| formula | space group | case | functional | remark | result |
|---|---|---|---|---|---|
| (001) twin boundary in the monoclinic phase of ZrO$_2$ | - | - | HSE06 | not checked against measurements; may depend on the cell's size | work of separation 2.52 J/m^2 |
| MoSi$_2$(10-11) surface reaction Si$_3$H$_8$* → SiH$_3$SiHSiH$_3$* + H* (hexagonal crystal structure, Si-terminated slab) | - | - | RPBE//rev-vdW-DF2 | the saddle is mainly another motion than the bond's breaking | transition-state energy referenced to the vapor-phase reactant 0.63 eV |
| Au_5 on clean distorted-cubic TaN(100) | - | before reaction with the surface | r²SCAN+rVV10 | this method missed its lab check; the thin slab's layers came apart, and that gain counts as binding; a larger cell may hold a lower, longer shape; the slab's magnetism may be an artefact; a soft, vacancy-free slab, unlike the real crystal | energy of the heaped or upright form less the flat-lying form 0.46 eV |
| surface step MoO$_2$(CH$_3$)Br* + H* → MoO$_2$Br* + CH$_4$* on the (111) face of molybdenum | - | - | rev-vdW-DF2 | this method puts whole depositions too far uphill | energy of reaction with all species adsorbed separately 0.04 eV |
| NH$_2$/NH-terminated β-Si$_3$N$_4$(0001) with 6.0 NH$_2$ nm⁻² and 6.0 NH nm⁻² | - | N atom (in C7H13HfN2; bonded to 2 H and Hf; donating an H bond to N) of the adsorbed product of the step N-Hf(C5H5)(NMe2)2* + NH3 → N-Hf(C5H5)(NH2)(NMe2)* + HNMe2 (earlier: HfCp(NMe2)3 binds at N-H and loses NMe2 as HNMe2), adsorbate coverage of 0.67 per nm² | HSE06 ΔSCF on r²SCAN+rVV10 geometries | not checked against measurements; the product may have lower forms | N 1s CLS relative to N coordinated to 3 H in an isolated NH$_3$ molecule -4.13 eV |
| surface step IrH* + H* → Ir* + H$_2$* on the Ir(111) surface | - | - | rev-vdW-DF2 | this method missed its lab check; probably too high; no saddle, and the path may rise further; the top lies below the separated reactants or products | ΔE$_{max}$ of the proposed path vs. separately adsorbed reactants 1.00 eV |
| amorphous Ga-Zn oxide (Ga:Zn = 1:2) | - | O atom (bonded to 1 Ga and 3 Zn; 3.01 Å from the defect) at interstitial H (charge -1; as a hydroxyl; nearest metals Zn at 2.5 Å, Zn at 2.7 Å, Zn at 2.8 Å, Ga at 2.9 Å and Ga at 3.0 Å) | r2SCAN | not checked against measurements; a learned potential made the glass; it may ionize in a larger cell; metals trap two of the electrons, and in HSE06 such forms are almost never as stable as charge +1; without the cell's charged background, about 0.2 eV higher per unit of positive charge; with the core hole its sign may differ | initial-state ΔBE(O 1s) vs. the O mean in the defect-free film -0.50 eV; change in the atom's initial-state O 1s binding energy on introducing the defect -0.06 eV |
| cleavage of the Si–C bond by aqueous OH⁻ in the Si(NH$_2$)$_3$-CH$_2$SiH$_3$ cluster model of SiCN | - | plus 3 explicit H2O, etchant conc. 1 M, proceeding associatively | ωB97M-V/C-PCM//B3LYP-D4 | this method missed its lab check | Gibbs free energy of association of the separated reactants into the reactant complex at 25 °C 36.1 kJ mol⁻¹; ΔG$_{TS1}$ relative to the sum of the isolated reactants (Si–O bond making, T = 25 °C) 66.0 kJ mol⁻¹; ΔG$_{IM}$ relative to the sum of the isolated reactants (adduct intermediate, T = 25 °C) 57.0 kJ mol⁻¹; Gibbs free energy of TS2 (Si–C bond cleavage with H transfer) relative to the separated reactants at 25 °C 106.5 kJ mol⁻¹; G$_{rel}$ of the product complex (25 °C, reference: infinitely separated reactants) -74.7 kJ mol⁻¹ |
| quartz (SiO$_2$) | P3$_2$21 | substitutional Al on the Si site adjacent to substitutional B on the Si site, charge -1, spin 1/2, about C1 symmetry, nucleus: O with 1 B at 1.44 Å and 1 Si at 1.60 Å, 2.3 Å from the atom with the most spin | PBEsol on HSE06 geometries | HSE06, which gave the structure, may spread the hole too far | a$_{iso}$(¹⁷O) -14.1 MHz; ¹⁷O axial hyperfine parameter b with A∥ = a + 2b -22.0 MHz; ¹⁷O nuclear quadrupole coupling e²Qq/h -4.97 MHz; atomic spin population (Voronoi partitioning) 0.135 electrons |
| HfO$_2$ (amorphous, bare surface) | - | reaction HfCl4 → HfCl3* + Cl* (dissociative adsorption), A$_{cell}$ = 1.19 nm² | RPBE//r²SCAN+rVV10 | not checked against measurements; includes a rearrangement of the surface; one patch of a glass that a learned potential made | adsorption energy E$_{ads}$ of the reactant (negative = exothermic) -0.84 eV |
| Mn substituting for Al at the Σ3 (112)[1-10] symmetric tilt grain boundary in CsCl-type RuAl | - | 2.29 solutes per nm² of boundary | r2SCAN | - | minimum Mn-Ru distance 2.55 Å; minimum Mn-Al distance 2.99 Å; manganese solute charge by Bader partitioning 0.68 e; segregation-induced normal expansion of the grain boundary, relative to the undecorated boundary 0.01 Å |
| CBr$_3$ + F⁺ dissociation channel of the isolated, rearranged CFBr$_3$⁺ ion | - | - | ωB97M-V//ωB97X-D3(BJ) | not checked against measurements | E$_{diss}$ at 0 K 11.62 eV |
| Zn-substituted wurtzite Al$_{0.67}$Sc$_{0.33}$N, 12.5% on cation sites, with 4.17% of N sites vacant to compensate | - | zero stress, one Al$_{26}$Sc$_{16}$Zn$_6$N$_{46}$ special quasirandom structure (SQS) | HSE06 | the same calculation in r2SCAN+rVV10 missed its lab check | electronic dielectric constant in the basal plane 4.91; electronic dielectric constant along [0001] 5.19 |
| amorphous Al$_2$O$_3$/amorphous InGaZnO$_4$ heterostructure | - | O vacancy with added 2 F (charge 0; 0.5 Å into the amorphous Al2O3 from the interface; nearest its centre are F at 0.9 Å, F at 1.4 Å and Al at 1.6 Å) in a stack | PBEsol on HSE06 geometries | atoms' shifts narrowly missed their lab check; one small model of the interface; includes a wider rearrangement of the stack; atoms move off their sites | defect-induced initial-state Zn 2p core-level shift for one atom 3.5 Å from the defect center 0.95 eV; defect-induced initial-state O 1s core-level shift for one atom 3.9 Å from the defect center 0.60 eV |
| CH3CHCH3 adsorbed on Si-terminated tetragonal WSi2(112) | - | - | optB88-vdW//rev-vdW-DF2 | the same calculation in rev-vdW-DF2 missed its lab check | formation energy referenced to gas-phase CH$_4$ and H$_2$ 0.66 eV |
| Si(100)-(2×1), with one H on each dimer atom | - | surface Si atom (bonded to H and 2 Si, and to Cl of the adsorbate; level with the adsorbate-free surface's top heavy atom) beside reacted InCl3 (inserted into a surface Si-Si bond), coverage 0.85 per nm² | r²SCAN on r²SCAN+rVV10 geometries | other products may be lower | Bader charge on Si in the ground state 0.98 e; atoms-in-molecules (AIM) charge on Si with the core vacancy present and its charge counted 0.12 e |